First-principles data

According to rev-vdW-DF2, OOH adsorbed on Rh(111) precovered with 9.9 CO per nm² (1.01 nm² cell) (remark: an adsorbed state may be short-lived) has a shortest O-Rh distance (adsorbate O, surface Rh) of 2.13 Å, an internal O-O bond length of the adsorbate of 1.47 Å and an O–H bond distance in the adsorbate of 0.99 Å.